First-principles data

| formula | space group | case | theory | remark | result |
|---|---|---|---|---|---|
| NbMoS3Se | P3m1 | +0.75% uniaxial strain along [11-20] | rev-vdW-DF2 | - | cell volume per atom 19.5 Å3/atom |
| AlGa<sub>2</sub>InP<sub>4</sub> | I-4 | - | PET-OMat-S (machine-learned potential) | - | mixing energy relative to In<sub>3</sub>AlP<sub>4</sub> and Ga<sub>3</sub>AlP<sub>4</sub> in the I-42m structure 8.467 meV per atom |
| ZnCd<sub>5</sub>SSe<sub>5</sub> | R3 | (0001) in-plane biaxial strain of -0.5% | Stillinger-Weber (force field) | without LO-TO splitting | highest-frequency Γ mode without LO–TO splitting 356 cm-1 |
| Ga<sub>2</sub>PBi | I-42d | - | PET-MAD-S 1.6 (machine-learned potential) | - | cell volume per atom 25.4 Å3/atom |
| GaB<sub>2</sub>N<sub>2</sub>P | I-4m2 | (001) in-plane biaxial strain of -1.2% | PET-OMat-S (machine-learned potential) | without LO-TO splitting | highest-frequency Γ mode without LO–TO splitting 886 cm-1 |
| MoN2 | P-6m2 | -3% biaxial strain in the (0001) plane | PBEsol | doubtful: two programs disagree under PBEsol | c-axis lattice thermal conductivity at 300 K 251.8 W/m-K |
| Ga<sub>3</sub>In<sub>2</sub>AsSb<sub>4</sub> | Imm2 | - | PBEsol0+SOC | - | calculated direct band gap 0.533 eV |
| Zn<sub>2</sub>CdMgS<sub>4</sub> | I-42m | [110] axis strained uniaxially by +0.75% | PBEsol | - | static relative permittivity 8.6 |
| AlW<sub>4</sub>Ge | I422 | - | LDA | - | calculated E<sub>g</sub> 0.00 eV |
| Zr2HfN3 | Immm | on the lattice of Zr2NbN3 | PBEsol | - | total EPC strength λ 0.633; electron MFP at 300 K 6.815 nm |
| Sn<sub>2</sub>Ga<sub>2</sub>Zn<sub>2</sub>Sb<sub>5</sub>P | C2 | - | PBEsol | without LO-TO splitting | highest-frequency Γ mode without LO–TO splitting 297 cm-1 |
| Ga<sub>2</sub>AlP<sub>2</sub>Bi | I-4m2 | - | PBEsol | - | cell volume per atom 23.6 Å3/atom |
| WMoSn | I4/mmm | - | PBEsol | - | DOS within ~0.2 eV of E<sub>F</sub> 0.344 states/eV per atom |
| Ga<sub>3</sub>Ir<sub>3</sub>TiHf<sub>2</sub>Mg<sub>3</sub> | Imm2 | (001) in-plane biaxial strain of +3.6% | PET-OMAD-S (machine-learned potential) | - | cell volume per atom 16.0 Å3/atom |
| Ga<sub>2</sub>InAs<sub>3</sub> | P6<sub>3</sub>mc | - | r2SCAN0 | - | calculated E<sub>g</sub> 1.50 eV |
| AlGa<sub>2</sub>BSb<sub>4</sub> | P3m1 | (0001) in-plane biaxial strain of -2% | HSE06 | - | calculated E<sub>g</sub> 0.00 eV |